Calculations on an O vacancy near the interface of amorphous HfO2 on amorphous SiO2 (0.3 Å into the amorphous HfO2 from interface 1) with HSE06 (remark: one site in one model; a metastable level; this method missed its lab check) yield a thermodynamic transition level ε(+1/0) relative to the valence band maximum of amorphous HfO2 of 2.33 eV.
With r2SCAN, we obtain for extra H atom at an interstitial site near the amorphous HfO2/amorphous Al2O3 interface (2.3 Å into the amorphous HfO2 from interface 2, bonded to 1 O at charge +1, bonded to 2 Hf at charge -1) (remark: one site in one model; its depth differs with its charge; the same calculation in HSE06 missed its lab check) a thermodynamic transition level ε(+1/-1) relative to the valence band maximum of amorphous HfO2 of 2.95 eV.